Simulation summary

* trigonal Na3Sr9Rh2 (P-3m1): DFT (r2SCAN) (remark: the magnetic order is undecided) max. atomic moment 0.02 Bohr magnetons, net magnetization 0.01 T, Fermi-level spin polarization magnitude 2 %
* rhombohedral Ni16Sn15GeO48 (R3): r2SCAN+U max. atomic moment 1.72 Bohr magnetons, net magnetization 0.00 T, E(lowest non-FM order) − E(FM) -2 meV per magnetic atom